Simulation summary

Compound  Case  Functional  Remark  Length of the new Ge-O bond in the product [Å]  Length of the new Ge-H bond in the product [Å]
Ge(111), with one H on each top Ge atom  etch step (*Ge)3GeH + H2O(g) → (*Ge)2GeH(OH) + *GeH (H2O breaking the Ge-Ge back bond), 1.25 nm² cell  r²SCAN+rVV10  -  1.82  1.54
Si0.5Ge0.5(100)-(2×1), with one H on each dimer atom  etch step (*Ge)2(*SiH)GeH + H2O(g) → (*Ge)(*SiH)GeH(OH) + *GeH (H2O breaking the Ge-Ge back bond), simulation cell with a 1.22 nm² cross-section parallel to the surface  r²SCAN+rVV10  one random arrangement of the alloy  1.81  1.53